Computed values

Q: What does rev-vdW-DF2 with HSE06 band edges give for As at an interstitial site (As_i) in Ge4SSe3 in P-1 (ordered structure, atoms exchanged with the bulk elements) (remark: a lower state may be missing; not checked against measurements)?
A: The formation energy with the Fermi level at midgap is 1.24 eV and the ground-state defect charge for EF − EV = Eg/2 is -1 e.

Task: estimate the r²SCAN result for polar orthorhombic (Pca21) Hf0.5Zr0.5O2 with Er on 12.5% of the cation sites and compensating vacancies on 3.12% of the O sites (fully relaxed, single Hf14Zr14Er4O62 SQS) (remark: not checked against measurements).
Answer: mean optical dielectric constant 4.72

Task: estimate the r²SCAN+rVV10//rev-vdW-DF2 result for SiClF* → SiF* + Cl* on the Si-terminated tetragonal WSi2(112) surface (remark: not checked against measurements; the surface itself rearranges).
Answer: reaction energy at infinite separation of the adsorbed species -0.21 eV

Q: What does HSE06-D3(BJ)//r²SCAN+rVV10 with a CCSD(T) cluster correction give for the etch step (*O)Si(CH3)3 + HF(g) + NH3(g) → *OH + NH3(g) + SiF(CH3)3(g) (HF breaking the last Si-O back bond, with NH3 as the proton's relay) on α-cristobalite SiO2(101) with 4.9 single silanols per nm² (1.63 nm² cell) (remark: r2SCAN+rVV10 missed its lab check on barriers; a higher saddle may lie on the way; a lower path may exist; other bonds change too; the saddle covers only a later part of the step; the saddle covers only part of the step)?
A: The energy barrier for the back reaction from the adsorbed product complex is 0.95 eV.

Task: estimate the vdW-DF2 result for CO adsorbed on the clean Rh(111) surface (molecular adsorption, coverage 1.01 nm⁻²).
Answer: shortest bond length between an C atom of the adsorbate and an Rh atom of the surface 2.13 Å

Q: What does r²SCAN+rVV10 give for polar orthorhombic (Pca21) ZrO2 with Ba on 3.12% of the cation sites and compensating vacancies on 1.56% of the O sites ((111) layer, -2% biaxial strain, one quasi-random Zr31BaO63 structure, lowest polarization-inversion path found with no constraint on the path, 32 formula units)?
A: The transition-state volume per cation is 33.65 Å³ and the calculated energy gap (at the transition state) is 4.20 eV.

Q: What does r²SCAN give for a Zn atom (bonded to 5 O; 2.44 Å from the defect) at an O vacancy holding two H (charge +2; as one H on metal and a hydroxyl; the missing O was bonded to 2 In, 1 Ga and 1 Zn; nearest metals Zn at 1.9 Å, In at 2.2 Å, Ga at 2.4 Å, In at 2.6 Å and Zn at 3.2 Å) in amorphous In-Ga-Zn oxide (In:Ga:Zn = 2:1:2) (remark: such values missed their lab check; a learned potential made the glass; the sign means little, as η is near 1)?
A: The nuclear quadrupole coupling constant C_Q of ⁶⁷Zn is 5.0 MHz and the EFG asymmetry parameter η is 0.92.

Q: What does r²SCAN give for polar orthorhombic (Pca21) ZrO2 with Y on 6.25% of the cation sites and compensating vacancies on 1.56% of the O sites ((001) film with εxx = εyy = -1% in the film plane, one quasirandom Zr30Y2O63 supercell, monodomain, index 1 for the long axis, index 3 for the polarization direction relative to fluorite) (remark: not checked against measurements)?
A: The second-order elastic constant C11 is 377 GPa, the second-order elastic constant C22 is 381 GPa, the second-order elastic constant C33 is 388 GPa, the second-order elastic constant C23 is 134 GPa, the second-order elastic constant C13 is 119 GPa and the second-order elastic constant C12 is 162 GPa.

Task: estimate the rev-vdW-DF2 result for the band of the umbrella of SiH3 bonded to Si (one mode per cell) at the reacting site after the step Si2H6(g) → Si2H5* + H* (at the two atoms of one dimer (bare Si and bare Ge)) on Si(001)-2×1 with all other surface sites capped by H (cell area 2.4 nm²) (remark: the product may have lower forms).
Answer: harmonic wavenumber 838 1/cm

Task: estimate the rev-vdW-DF2//r²SCAN+rVV10 result for the reaction Cl* + H* → HCl(g) (recombinative desorption) at neighbouring atoms of two dimers in one row (Ge-Cl and Ge-H) on otherwise H-terminated Ge0.875Sn0.125(001)-(2×1), coherently strained to Ge (−1.9% strain) (2.56 nm² surface cell) (remark: r2SCAN+rVV10 missed its lab check on barriers; one random arrangement of the alloy; the saddle may be that of another motion).
Answer: Ea 1.65 eV, reverse barrier height with respect to the products in their adsorbed state 0.02 eV and energetic span δE, max(Ej − Ei) with state j after state i, desorption included 1.72 eV

Q: What does LDA + Kubo-Greenwood on PBEsol geometries give for randomly distributed C_N substitutional defects in hafnium nitride (HfN) in Fm-3m (24% of N sites, equivalent to 12.0 per 100 total lattice sites, no thermal vibrations, isotropic average) (remark: not checked against measurements)?
A: The electrical resistivity in the T → 0 limit is 7.0 micro-ohm cm and the ratio of residual resistivity ρ0 to defect content is 0.58 μΩ cm per % of sites.

Q: What does RPBE//rev-vdW-DF2 give for CN(ads) on Co(0001) (surface cell area 0.85 nm²) (remark: not checked against measurements; at best metastable in rev-vdW-DF2)?
A: The mean energy of formation per adspecies at a surface density of 10.6 nm⁻², relative to CH4(g), NH3(g) and H2(g) is 3.50 eV and the mean energy of formation per adspecies at a surface density of 11.8 nm⁻², relative to CH4(g), NH3(g) and H2(g) is 3.66 eV.

Task: estimate the LAK ΔSCF on r²SCAN geometries result for a Ga atom (neighbours O at 1.90, 1.92, 2.04 and 2.05 Å; H at 1.55 Å; nearest metal In at 2.93 Å; 1.55 Å from the defect) at interstitial H (charge -1; as H on metal; nearest metals Ga at 1.5 Å, Zn at 2.7 Å, Ga at 2.8 Å, Ga at 3.0 Å and In at 3.0 Å) in amorphous InGaZnO4 of low density (5.24 g/cm³) (remark: not checked against measurements; a learned potential made the glass; usually not the lowest form at this charge; without the cell's charged background, about 0.2 eV higher per unit of positive charge).
Answer: Ga 2p XPS binding energy shift vs. the mean over Ga atoms in the defect-free film 0.10 eV

Task: estimate the DD-RSH-CAM + a hydrogenic model with r²SCAN's band mass result for P on Ge's site in rutile GeO2 in P42/mnm (remark: the host's gap may be too wide; this method missed its lab check).
Answer: E(+/0) - E_VBM 5.21 eV and E_CBM - E(+/0) 0.02 eV

Task: estimate the detailed balance with unit sticking on r²SCAN+rVV10//rev-vdW-DF2 result for adsorbed SiH2F2 on Si-terminated NbSi2(10-12) (remark: the same calculation in rev-vdW-DF2 missed its lab check on binding energies; some starts fell apart, so it may be short-lived).
Answer: log10 k_des (s⁻¹) at 200 °C 7.2, log10 k_des (s⁻¹) at 300 °C 8.8 and log10 k_des (s⁻¹) at 400 °C 10.0

Task: estimate the rev-vdW-DF2 result for Al-substituted ScSi(010) (Sc-terminated, one Sc → Al, site depth 2.6 Å) (axes c < a < b).
Answer: height h of Al above the top atoms of the bare surface -2.82 Å, off-site displacement of Al 0.20 Å, distance from the aluminum atom to its nearest silicon neighbor 2.62 Å, QTAIM charge of Al 1.10 e and Δr_max (host atoms) 0.11 Å